DFT results

1. beta-Cl3CrRb (100) (C2/m, No. 12), 12.0 Å thick layer: DFT (LDA) (remark: not the ground state) ionization potential 3.67 eV
2. monoclinic B2O9S2 (C2, No. 5), freestanding sheet, 2-layer slab: r2SCAN+D3(BJ) ionization potential 9.95 eV
3. monoclinic Mg2Te3Zn (010) (Cc, No. 9), 13.4 Å thick layer: MVS ionization potential 6.30 eV
4. rhombohedral As2BaNa4 (11-20) (R-3m, No. 166), 12.5 Å thick layer: HSEsol ionization potential 3.58 eV
5. rhombohedral InScSe2 (11-20) (R3m, No. 160), 5.7 Å thick layer: DFT-PBEsol ionization potential 4.78 eV
6. monoclinic PtS3SeSn (Cm, No. 8), freestanding sheet, layer number N = 1: HISS+SOC (remark: doubtful) ionization potential 7.10 eV
7. monoclinic ordered Sc0.5Ga0.5N (010) (C2/m, No. 12), 7.7 Å thick layer: DFT-HSE06 (remark: doubtful: the cell's symmetry or starting geometry may have kept it from a lower structure) ionization potential 4.56 eV
8. tetragonal K2MgSnTe4 (100) (I-42m, No. 121), 4.3 Å thick layer: DFT-HSE06 ionization potential 6.01 eV
9. Sn2PtSe6 (P-31m), sheet, 1 layer: HSEsol ionization potential 6.60 eV
10. tetragonal Ag2I4Te (100) (I4/m, No. 87), 16.0 Å thick layer: DFT-PBEsol ionization potential 6.03 eV
11. MgCdS2 (Pmc21), (010) surface, 7.0 Å film: DFT-r2SCAN ionization potential 6.66 eV
12. trigonal BaMnP2Se8 (10-10) (P-3, No. 147), 5.3 Å thick layer: HISS (remark: doubtful) ionization potential 5.93 eV